Calculations on boron at an interstitial site in InP (charge +1) with PBEsol yield a distance between B and its nearest P neighbour of 1.75 angstrom, a radial force constant of the shortest B–P pair of 26.1 eV/Å², a distance between B and its nearest In neighbour of 2.27 angstrom, a radial force constant of the shortest B–In pair of 8.3 eV/Å², a 2nd to 4th shortest B–In interatomic distance of 2.92 angstrom and a k_stretch(B–In) for the 2nd–4th closest In atoms to B of 0.3 eV/Å².